Simulation summary

compound & symmetry & functional & Hill shear modulus [GPa] & polycrystalline Young's modulus (Hill) [GPa] & elastic stiffness coefficient c$_{11}$ [GPa] & elastic stiffness coefficient c$_{12}$ [GPa] & elastic stiffness coefficient c$_{13}$ [GPa] & elastic stiffness coefficient c$_{33}$ [GPa] \\
\hline
PtLaGe$_2$Si & No. 107 & PET-OMat-S (machine-learned potential) & 44.57 & 116.9 & 158.3 & 73.01 & 78.86 & 151.3 \\